DFT results

When the yttrium indium fluoride YInF4 (space group C2/c) (at the lattice parameters of ScInF4) is calculated with DFT-PBEsol, the static k value is 26. When Sn3Ge5 (space group Cm) (+1% biaxial strain in the (001) plane) is calculated with MACE-MPA-0 (machine-learned potential) (remark: without LO-TO splitting), the highest optical phonon frequency at Γ is 222 1/cm. We ran HSEsol on the calcium lead tungsten oxide Ca2PbWO6 (space group C2/m) and found that its electron band mass is 0.47 m₀. We ran PET-OMat-S (machine-learned potential) on the Ru-Ir-Ni-Al compound RuIrNiAl3 (space group P3m1) (remark: without LO-TO splitting) and found that its highest optical phonon frequency at Γ is 338 1/cm. When the calcium indium oxide Ca2In2O5 (space group I-42m) is calculated with r²SCAN+D4, the hole conductivity effective mass (directional harmonic mean) is 1.690 m₀. We ran DFT-r2SCAN on the V-Mo compound VMo (space group P4/nmm) (superlattice, 4/4 stacking) and found that its D(E) averaged from about 0.4 eV below to about 0.4 eV above EF is 0.890 states/eV per atom. When BaPdZn2 (space group R-3m) is calculated with DFT-PBEsol, the D(E) averaged from about 0.2 eV below to about 0.2 eV above EF is 0.608 states/eV per atom, the mean Fermi velocity ⟨vF⟩ is 4.882 10⁵ m/s, the shear modulus (VRH average) is 16.48 GPa, the E_VRH is 44.92 GPa, the elastic modulus C11 is 111.2 GPa and the elastic modulus C12 is 56.50 GPa. When vanadium aluminium carbide MAX phase (-0.5% biaxial strain parallel to (10-10)) is calculated with optPBE-vdW, the V/N is 12 Å³ per atom. When EuGe2-type barium silicide (-1.5% biaxial strain parallel to (10-10)) is calculated with DFT-HSE06, the D(E) averaged from about 0.2 eV below to about 0.2 eV above EF is 0.218 states/eV per atom, the mean Fermi velocity ⟨vF⟩ is 6.113 10⁵ m/s, the strain energy is 4.301 meV atom⁻¹ and the average in-plane stress (tensile positive) is -1.819 GPa. When the Ca-Zn-Ni-Ru compound Ca2ZnNiRu (space group Cm) is calculated with HISS (remark: doubtful), the mixing energy relative to Ca2ZnNi2 and Ca2ZnRu2 in the Immm structure is -5.648 meV atom⁻¹. When Zr2CSi (space group P63/mmc) is calculated with HSE12, the V/N is 16 Å³ per atom. We ran DFT-HSE06 on Sn2GeSi7 (space group Imm2) and found that its calculated lowest direct bandgap is 0.673 eV. We ran DFT-HSE06 on the titanium germanide TiGe (space group P4/mmm) (remark: doubtful: it includes the strain energy of another functional's geometry) and found that its formation enthalpy is 0.1 eV per atom. When Sr3Fe2O5 (space group Immm) (at 4 GPa) is calculated with DFT-r2SCAN, the lowest optical phonon frequency at Γ (imaginary shown as negative) is 89.47 1/cm. We ran HSE06+D3(BJ) on InGa5Se5S (space group Cm) (under 4 GPa pressure) and found that its V/N is 22 Å³ per atom. We ran evGW@r²SCAN on NaAgCdGeSe4 (space group I-4) (uniaxially strained by +1% along [100]) and found that its calculated bandgap energy is 2.2 eV. When the strontium titanium niobium oxide SrTiNb2O8 (space group C2/m) is calculated with DFT-PBEsol, the formation enthalpy is -2.8 eV per atom. When the hafnium titanium indium carbide HfTi2InC (space group P4/mmm) is calculated with WC, the calculated bandgap energy is 0.0 eV. When MgSnCl6 (space group R-3) is calculated with DFT-PBEsol, the calculated lowest direct bandgap is 2.268 eV. When Ti2Au2CuZnAl2 (space group P-4m2) is calculated with PET-MAD-S 1.6 (machine-learned potential), the V/N is 15 Å³ per atom. We ran DFT-PBEsol on the La-Pt compound LaPt (space group Cmcm) and found that its V/N is 24 Å³ per atom. When the magnesium cadmium tungsten oxide MgCd2WO6 (space group R3) (shear strain of +1.5% between the [0001] and [11-20] directions) is calculated with evGW0@r²SCAN, the calculated lowest direct bandgap is 4.076 eV. When the W-V compound W3V (space group Cmcm) (at the lattice parameters of Nb3V) is calculated with HISS, the calculated bandgap energy is 0.0 eV. We ran DFT (LDA) on TiNbAl2 (space group P4/mmm) and found that its V/N is 16 Å³ per atom. We ran DFT-PBEsol on the lithium yttrium lutetium sulfide Li2YLuS4 (space group I-4m2) and found that its electron band mass is 0.35 m₀. When Sn2ZrS4Se2 (space group P3m1) is calculated with HSE06+D3(BJ), the calculated lowest direct bandgap is 1.984 eV. We ran DFT-r2SCAN on the Mg-Zr compound Mg3Zr2 (space group R-3m) (remark: without LO-TO splitting) and found that its highest optical phonon frequency at Γ is 253 1/cm. When Ti3W2Si2C7 (space group R3m) is calculated with r²SCAN+rVV10, the D(E) averaged from about 0.4 eV below to about 0.4 eV above EF is 0.252 states/eV per atom. We ran optB86b-vdW on Ag2PbSTe2 (space group Cmc21) and found that its D(E) averaged from about 0.4 eV below to about 0.4 eV above EF is 0.573 states/eV per atom. When the titanium gold carbide Ti2AuC (space group R-3m) is calculated with DFT-HSE06, the calculated bandgap energy is 0.0 eV. We ran r²SCAN+rVV10 on Ge3Si7 (space group Imm2) and found that its V/N is 21 Å³ per atom. When 2H-vanadium(IV) selenide is calculated with BEEF-vdW, the formation enthalpy is -0.7 eV per atom.